Calculated properties

According to GGA-PBEsol, a perovskite (SrTiO<sub>3</sub>)_8 cell with 1 H inserted interstitially and Y occupying 1 of the Ti positions (lowest-energy configuration found, zero stress, space group P1, pseudocubic axes with a ≤ b ≤ c) (remark: the same calculation in r2SCAN+rVV10 missed its lab check; the cell is polar, so this may be a frozen ferroelectric's response; omits the quantum motion that keeps real SrTiO3 non-polar) has a wavenumber of the soft transverse optical phonon polarised along a of 197 cm⁻¹, a soft-mode wavenumber along b of 127 cm⁻¹, a soft TO mode frequency for E ∥ c of 53 cm⁻¹, a soft-mode fraction of the ionic dielectric tensor component ε<sub>ion</sub>,aa of 0.18, a fraction of the b-axis ionic permittivity due to the soft mode of 0.13 and a soft-mode share of the c-axis lattice permittivity of 0.20.